A (100)-oriented surface of Cs2ZnSnTe4 in I-42m (13.5 Å thick) was studied in PET-MAD-S 1.6 (machine-learned potential), where its γ_surf equals 0.2 J/m2.

Within r2SCAN, Sr2MnFeO6 in P4/mmm is found to have an a-axis length of 3.811 Å and a c of 7.651 Å.